First-principles data

LaRhPb3 [I4mm]; r2SCAN+rVV10+SOC; E$_{f}$ -0.5 eV per atom
La2RhSe [P4/mmm]; MACE-MPA-0 (machine-learned potential); elastic stiffness constant C$_{44}$ 19.85 GPa; Poisson's ratio (Voigt–Reuss–Hill average) 0.326; v$_{L}$ (polycrystal) 3.754 km/s; v$_{t}$ (polycrystal) 1.908 km/s; Debye temperature Θ$_{D}$ from the average sound velocity 210.9 K
KMg4Sb3 [R-3m], +3% biaxial strain in the (0001) plane, other dimensions held; PBEsol; theoretical minimum direct energy gap 0.481 eV
YBiO$_{4}$ [#13]; PBEsol (remark: doubtful: two programs disagree under PBEsol); ε(0) 27
HfRu$_{2}$P$_{2}$ [#139]; HSE06; D(E) averaged from about 0.2 eV below to about 0.2 eV above E$_{F}$ 0.261 states/eV per atom; G$_{VRH}$ 114.0 GPa; isotropic Young's modulus in the Voigt–Reuss–Hill (VRH) scheme 296.1 GPa; elastic stiffness constant C$_{11}$ 410.3 GPa; elastic stiffness constant C$_{12}$ 148.1 GPa; elastic stiffness constant C$_{13}$ 163.5 GPa
CdZn$_{3}$Se$_{2}$Te$_{2}$ [#8]; PBEsol; mean atomic volume 27 Å3/atom
Mg2LaScMn4Al2 [C222]; AM05; theoretical bandgap energy 0.0 eV
HfVI$_{6}$ [#162]; rVV10 (remark: not the ground state); E$_{f}$ -1.1 eV per atom